| Crystal | Space group | Method | Formation enthalpy [eV per atom] |
|---|---|---|---|
| triclinic BaCuO₂(O₂) | P1̄, No. 2 | r²SCAN+U | -1.3 |
| orthorhombic HgZn₃O₄ | Pmn2₁, No. 31 | r2SCAN | -1.3 |
| monoclinic HgSi₂O₅ | P2₁/c, No. 14 | r²SCAN0 | -2.4 |
| Cu2SiTe3 | Pnma | r²SCAN+rVV10 | 0.0 |